DFT results

pyrite-type MgTe<sub>2</sub> (110) (space group #205), 5.0 Å film / HSE06@PBE / computed band gap 1.76 eV
FeCo8Ni3 (space group P-31m), (10-10) surface, 7.4 Å film / HSE06 hybrid DFT / computed band gap 0.00 eV